First-principles data

AlBeTa4 (space group I422); r²SCAN+rVV10; bulk modulus: 198 GPa
Hf4SiN3 (space group P63/mmc), interstitial Fe; DFT (r2SCAN); effective volume of one added iron atom: 8.7 Å^3; change in total cell magnetisation on addition of one iron atom: 1.16 μB